Computed values

CuFe$_{2}$Sc$_{3}$ (space group P4/mmm, no. 123)
functional: MACE-MPA-0 (machine-learned potential)
bulk modulus: 98 GPa

SiSSe (space group P2, no. 3), constrained to the GeSSe lattice
functional: rev-vdW-DF2
remark: doubtful: it relaxed to a cell whose proportions differ from the given one's by over 8%
bulk modulus: 23 GPa

PtNiSe$_{2}$ (space group Pnnm, no. 58)
functional: MACE-MPA-0 (machine-learned potential)
remark: doubtful: it relaxed to a cell whose proportions differ from the given one's by over 8%
bulk modulus: 69 GPa

HfGa$_{2}$BaO$_{6}$ (space group P4/mmm, no. 123)
functional: MACE-MPA-0 (machine-learned potential)
bulk modulus: 165 GPa